gaseous AlMe(NEtMe), name: (ethylmethylamido)(methyl)aluminium; ωB97M-V//ωB97X-D3(BJ); contribution of aluminum 3p atomic orbitals to the molecular orbital that loses an electron on vertical ionization: 39 %; contribution of aluminum 3s atomic orbitals to the molecular orbital that loses an electron on vertical ionization: 33 %; contribution of carbon 2p atomic orbitals to the molecular orbital that loses an electron on vertical ionization: 12 %; ionized-orbital character not attributable to occupied free-atom shells (vertical ionization): 6 %; root-mean-square radius of the orbital emptied on vertical ionisation: 1.8 Å
gaseous AlH(CF3), name: hydrido(trifluoromethyl)aluminium; ωB97M-V//ωB97X-D3(BJ); contribution of aluminum 3p atomic orbitals to the molecular orbital that loses an electron on vertical ionization: 44 %; contribution of aluminum 3s atomic orbitals to the molecular orbital that loses an electron on vertical ionization: 28 %; contribution of hydrogen 1s atomic orbitals to the molecular orbital that loses an electron on vertical ionization: 9 %; contribution of fluorine 2p atomic orbitals to the molecular orbital that loses an electron on vertical ionization: 4 %; ionized-orbital character not attributable to occupied free-atom shells (vertical ionization): 8 %; root-mean-square radius of the orbital emptied on vertical ionisation: 1.7 Å
gaseous AlMe2(AsH3), name: (arsine)dimethylaluminium; ωB97M-V//ωB97X-D3(BJ); contribution of aluminum 3p atomic orbitals to the molecular orbital that loses an electron on vertical ionization: 46 %; contribution of aluminum 3s atomic orbitals to the molecular orbital that loses an electron on vertical ionization: 21 %; contribution of hydrogen 1s atomic orbitals to the molecular orbital that loses an electron on vertical ionization: 11 %; contribution of carbon 2p atomic orbitals to the molecular orbital that loses an electron on vertical ionization: 8 %; ionized-orbital character not attributable to occupied free-atom shells (vertical ionization): 8 %; root-mean-square radius of the orbital emptied on vertical ionisation: 2.1 Å
gaseous AlMe(acac), name: (acetylacetonato)(methyl)aluminium; ωB97M-V//ωB97X-D3(BJ); contribution of aluminum 3p atomic orbitals to the molecular orbital that loses an electron on vertical ionization: 40 %; contribution of aluminum 3s atomic orbitals to the molecular orbital that loses an electron on vertical ionization: 31 %; contribution of carbon 2p atomic orbitals to the molecular orbital that loses an electron on vertical ionization: 12 %; contribution of oxygen 2p atomic orbitals to the molecular orbital that loses an electron on vertical ionization: 5 %; ionized-orbital character not attributable to occupied free-atom shells (vertical ionization): 7 %; root-mean-square radius of the orbital emptied on vertical ionisation: 1.9 Å
gaseous AlHMe, name: hydrido(methyl)aluminium; ωB97M-V//ωB97X-D3(BJ); contribution of aluminum 3p atomic orbitals to the molecular orbital that loses an electron on vertical ionization: 46 %; contribution of aluminum 3s atomic orbitals to the molecular orbital that loses an electron on vertical ionization: 27 %; contribution of hydrogen 1s atomic orbitals to the molecular orbital that loses an electron on vertical ionization: 11 %; contribution of carbon 2p atomic orbitals to the molecular orbital that loses an electron on vertical ionization: 8 %; ionized-orbital character not attributable to occupied free-atom shells (vertical ionization): 7 %; root-mean-square radius of the orbital emptied on vertical ionisation: 1.8 Å
gaseous Al(AsH3), name: (arsine)aluminium; ωB97M-V//ωB97X-D3(BJ); contribution of aluminum 3p atomic orbitals to the molecular orbital that loses an electron on vertical ionization: 78 %; contribution of hydrogen 1s atomic orbitals to the molecular orbital that loses an electron on vertical ionization: 8 %; contribution of arsenic 4p atomic orbitals to the molecular orbital that loses an electron on vertical ionization: 5 %; ionized-orbital character not attributable to occupied free-atom shells (vertical ionization): 9 %; root-mean-square radius of the orbital emptied on vertical ionisation: 2.2 Å
gaseous Al(tBu)2, name: bis(tert-butyl)aluminium; ωB97M-V//ωB97X-D3(BJ); contribution of aluminum 3p atomic orbitals to the molecular orbital that loses an electron on vertical ionization: 46 %; contribution of aluminum 3s atomic orbitals to the molecular orbital that loses an electron on vertical ionization: 21 %; contribution of carbon 2p atomic orbitals to the molecular orbital that loses an electron on vertical ionization: 20 %; contribution of hydrogen 1s atomic orbitals to the molecular orbital that loses an electron on vertical ionization: 4 %; ionized-orbital character not attributable to occupied free-atom shells (vertical ionization): 5 %; root-mean-square radius of the orbital emptied on vertical ionisation: 2.0 Å
gaseous AlMe(NMe2), name: (dimethylamido)(methyl)aluminium; ωB97M-V//ωB97X-D3(BJ); contribution of aluminum 3p atomic orbitals to the molecular orbital that loses an electron on vertical ionization: 39 %; contribution of aluminum 3s atomic orbitals to the molecular orbital that loses an electron on vertical ionization: 33 %; contribution of carbon 2p atomic orbitals to the molecular orbital that loses an electron on vertical ionization: 12 %; ionized-orbital character not attributable to occupied free-atom shells (vertical ionization): 6 %; root-mean-square radius of the orbital emptied on vertical ionisation: 1.8 Å
gaseous AlH2(NEtMe2), name: (ethyldimethylamine)dihydridoaluminium; ωB97M-V//ωB97X-D3(BJ); contribution of aluminum 3p atomic orbitals to the molecular orbital that loses an electron on vertical ionization: 61 %; contribution of aluminum 3s atomic orbitals to the molecular orbital that loses an electron on vertical ionization: 19 %; contribution of hydrogen 1s atomic orbitals to the molecular orbital that loses an electron on vertical ionization: 11 %; ionized-orbital character not attributable to occupied free-atom shells (vertical ionization): 6 %; root-mean-square radius of the orbital emptied on vertical ionisation: 1.9 Å
gaseous AlH2(NH3), name: amminedihydridoaluminium; ωB97M-V//ωB97X-D3(BJ); contribution of aluminum 3p atomic orbitals to the molecular orbital that loses an electron on vertical ionization: 61 %; contribution of aluminum 3s atomic orbitals to the molecular orbital that loses an electron on vertical ionization: 20 %; contribution of hydrogen 1s atomic orbitals to the molecular orbital that loses an electron on vertical ionization: 11 %; ionized-orbital character not attributable to occupied free-atom shells (vertical ionization): 7 %; root-mean-square radius of the orbital emptied on vertical ionisation: 1.8 Å
gaseous AlMePh, name: methyl(phenyl)aluminium; ωB97M-V//ωB97X-D3(BJ); contribution of aluminum 3p atomic orbitals to the molecular orbital that loses an electron on vertical ionization: 42 %; contribution of aluminum 3s atomic orbitals to the molecular orbital that loses an electron on vertical ionization: 28 %; contribution of carbon 2p atomic orbitals to the molecular orbital that loses an electron on vertical ionization: 14 %; contribution of carbon 2s atomic orbitals to the molecular orbital that loses an electron on vertical ionization: 4 %; ionized-orbital character not attributable to occupied free-atom shells (vertical ionization): 7 %; root-mean-square radius of the orbital emptied on vertical ionisation: 1.9 Å
gaseous AlEt2, name: diethylaluminium; ωB97M-V//ωB97X-D3(BJ); contribution of aluminum 3p atomic orbitals to the molecular orbital that loses an electron on vertical ionization: 40 %; contribution of aluminum 3s atomic orbitals to the molecular orbital that loses an electron on vertical ionization: 26 %; contribution of carbon 2p atomic orbitals to the molecular orbital that loses an electron on vertical ionization: 16 %; contribution of hydrogen 1s atomic orbitals to the molecular orbital that loses an electron on vertical ionization: 6 %; contribution of carbon 2s atomic orbitals to the molecular orbital that loses an electron on vertical ionization: 4 %; ionized-orbital character not attributable to occupied free-atom shells (vertical ionization): 7 %